As$_4$Ga$_2$SiZn (I$\bar{4}$2m, No. 121)
functional: SevenNet-0+D3(BJ) (machine-learned potential)
c$_{44}$: 28.25 GPa
Poisson's ratio (Voigt–Reuss–Hill average): 0.345
polycrystalline longitudinal elastic wave velocity v$_l$: 4.339 km/s
transverse acoustic velocity v$_T$ in polycrystalline form: 2.109 km/s
Debye temperature from elastic constants: 250.8 K

F$_2$O$_6$P$_2$Te (P$\bar{3}$, No. 147)
functional: r2SCAN+D3(BJ)
formation enthalpy: -2.12 eV atom⁻¹

Cd2Zn3S2Se3 (Cm), neutral S-on-Se antisite (next to 4 Zn), 30-atom cell
functional: DFT (PBEsol)
theoretical max. energy gap near E$_F$: 0.677 eV
theoretical HOMO-LUMO gap: 0.677 eV

BaAlGaO$_4$ (barium aluminum gallium oxide) (P6$_3$, No. 173)
functional: SevenNet-0+D3(BJ) (machine-learned potential)
formation enthalpy: -2.72 eV atom⁻¹

SnS$_2$ (tin sulfide) (R$\bar{3}$m, No. 166), substitutional chromium on the tin site (site 1 of 2), 1 in 12
functional: r2SCAN+rVV10
net magnetic moment of the simulation cell (spin only): 2 Bohr magnetons
largest single-site spin moment (m$_{max}$): 2.856 Bohr magnetons

In5GaP5Sb (Pmm2), neutral In vacancy (site 2 of 5), 24-atom cell, from the pure elements
functional: PET-OMat-S (machine-learned potential)
E$_{form}$: 2.00 eV

Ta$_2$Se$_3$ (tantalum selenide) (P2$_1$/m, No. 11), (110) facet, 11.9 Å film
functional: GAM
theoretical E$_{gap}$: 0.00 eV

Fe$_8$Si (iron silicide) (I4/mmm, No. 139)
functional: DFT (PBEsol)
remark: doubtful
formation enthalpy: -0.11 eV atom⁻¹